PBEsol on HSE06 geometries predicts that interstitial Co in monoclinic HfO2 (P21/c) (charge +1, spin 1, about Ci symmetry) has a N↑ − N↓ summed over all Co atoms of 1.81 electrons, a N↑ − N↓ summed over all Hf atoms of -0.04 electrons and a N↑ − N↓ summed over all O atoms of 0.24 electrons. PBE0-D3(BJ)//ωB97X-D3(BJ) gives gaseous Hmmp (name: 1-methoxy-2-methyl-2-propanol) a vertical IP of 9.61 eV and a first adiabatic ionization energy of 8.55 eV. r2SCAN + transition-state theory with a kT/h prefactor gives a Ga dangling bond (backed by two As and one O) near the interface of Al2O3 on cation-terminated In0.5Ga0.5As(001) (0.5 Å into the In0.5Ga0.5As from interface 2, the lower cation-terminated (001) face of In0.5Ga0.5As against Al2O3, total charge 0, reaction: Ga-H → H in one of that atom's back bonds) (remark: one path at one site in one model; the bonds that change differ from those named; not checked against measurements) a decadic logarithm of the forward rate constant in 1/s, corrected for zero-point energy, at 125 °C of -6.5, a decadic logarithm of the forward rate constant in 1/s, corrected for zero-point energy, at 400 °C of 1.7, a zero-point-corrected log10 of the reverse reaction rate in s⁻¹ at 125 °C of 2.2 and a zero-point-corrected log10 of the reverse reaction rate in s⁻¹ at 400 °C of 6.8. rev-vdW-DF2 gives SiF(ads) on Mo(111) (simulation cell of 1.2 nm² in the surface plane) a work function at a coverage of 12.5 per nm² of 6.66 eV and a layer-averaged Bader charge of the adsorbates at a surface density of 12.5 nm⁻² of -0.17 e. HSE06 hybrid DFT predicts that hexagonal LuCd2 (P6/mmm) (remark: not checked against measurements; the lattice has imaginary phonons at 295 K in one or more functionals) has a ballistic conductance per unit area across the (0001) plane of 0.816 ×10¹⁵ S/m², a ballistic conductance per unit area across the (10-10) plane of 0.589 ×10¹⁵ S/m², a ballistic conductance per unit area across the (11-20) plane of 0.608 ×10¹⁵ S/m², a ballistic conductance per unit area across the (10-11) plane of 0.789 ×10¹⁵ S/m² and a direction-averaged specific Sharvin conductance of 0.707 ×10¹⁵ S/m². r2SCAN-D4//ωB97X-D3(BJ) gives the gas-phase reaction between OsO4 and NH3 yielding the addition product OsO3(NH2)(OH) (remark: not checked against measurements) a singlet TS enthalpy relative to isolated reactants (T = 298 K) of 107.1 kJ mol⁻¹. HSE06 hybrid DFT predicts that O vacancy near the amorphous Al2O3/amorphous InGaZnO4 interface (interface 1, depth 0.2 Å into a-InGaZnO4, CN(Al) = 1, CN(Ga) = 1, CN(Zn) = 1) (remark: one site in one model; one charge is only metastable; the glass itself may hold the carrier; a lower structure may be missing; this method missed its lab check; includes rebonding) has an unrelaxed trap level (+1 → +2, initial-state geometry) above the valence band top of amorphous InGaZnO4 of 0.72 eV, an E(q = +2, geometry of q = +1) − E(q = +2, relaxed geometry) of 2.57 eV and a 1D configuration coordinate offset ΔQ, charge states +2/+1 of 14.6 amu^½ Å. ωB97M-V//ωB97X-D3(BJ) gives the gas-phase dissociative electron attachment e⁻ + GaH2(OSiMe3) → GaH(OSiMe3)⁻ + H (remark: not checked against measurements) a 0 K thermochemical threshold energy of 1.59 eV. r2SCAN+rVV10 predicts that the reaction Hf(NEtMe)4 → Hf(NEtMe)3* + NEtMe* (Hf(NEtMe)4 = tetrakis(ethylmethylamido)hafnium) on bare tungsten(110) (lateral cell area: 1.13 nm²) (remark: this method missed its lab check on barriers; crowded by its periodic images) has an activation energy from the adsorbed state of 0.57 eV and a transition-state energy referenced to the reactants at infinite separation of -3.27 eV. rev-vdW-DF2//r2SCAN+rVV10 gives the reaction Ru(cymene)(chd) → Ru(cymene)* + chd (Ru(cymene)(chd) = (1,3-cyclohexadiene)(p-cymene)ruthenium) on amorphous Si3N4 with 4.3×10¹⁴ cm⁻² NH2 and 4.3×10¹⁴ cm⁻² NH (lateral cell area: 1.16 nm²) (remark: not checked against measurements; its edge-sharing tetrahedra may be unusually reactive; one patch of a glass that a learned potential made; the slab has a lower form) an energy of the adsorbed products relative to the separated reactants of 1.94 eV, a reaction energy from the separated reactants to the separated products of 2.33 eV, a ΔE, separated reactants → separated products, annealed surface of 1.52 eV and a byproduct desorption energy, E_des of 0.39 eV. ωB97M-V//ωB97X-D3(BJ) predicts that the gas-phase dissociative electron attachment e⁻ + ZrCpCl3 → ZrCpCl2 + Cl⁻ (remark: not checked against measurements) has a 0 K thermochemical threshold energy of 1.11 eV. PBE0-D3(BJ)/SMD//B3LYP-D4 with no outer waters predicts that the aqueous conversion of [Hf(C2H5NO2)(OH)4(H2O)] (distorted octahedral, singlet, ligand bound by 1 carboxyl O, protonated at amine N) to [Hf(C2H4NO2)(OH)3(H2O)] (octahedral, singlet, ligand bound by 1 amine N and 1 carboxyl O) (balanced by liquid water; ligand, in any protonation state: glycinate) (remark: not checked against measurements) has a standard free energy change ΔG° at 25 °C of -19.0 kJ mol⁻¹.